Calculations on the reaction O-H* + HfCpCl3 → O-HfCl3* + CpH (HfCpCl3 = trichloro(cyclopentadienyl)hafnium) at a full inhibitor layer of acetylacetone (enol) (bound by Hacac + OH* → C5H7O2* + H2O; 3.3 per nm²), less one molecule per cell, on amorphous HfO2 with 6.7 OH per nm² (1.19 nm² cell, gas at 10 Pa) with transition-state theory on ωB97M-V//r2SCAN+rVV10 (remark: not checked against measurements; one patch of a glass that a learned potential made; with estimated vibrations) yield a log10(k/s⁻¹) from the adsorbed state at 250 °C of -1.5.